DFT results

HSE06 ΔSCF on r²SCAN+rVV10 geometries predicts that a Mo atom (bonded to 6 F, and to O of the surface) of intact adsorbed MoF6 on fluorinated monoclinic HfO2(001) with 7.6 × 10¹⁴ bridging F atoms/cm² (at a coverage of 0.95/nm²) (remark: its lab check passed, but had no case like this; one of several forms of this termination; the surface is metastable, as it has a lower form; partly dissociated, with a bond stretched by over 18%; its calibration, in a metal, may not carry over; at best metastable, as a reacted form is lower; less sure, as electrons probably drifted into a level that the hole pulls down; functionals disagree widely; less sure for a transition metal in a compound) has a core-level Mo 3d5/2 binding energy (from the vacuum level of the adsorbate-free surface, calibrated to one measured line) of 242.34 eV.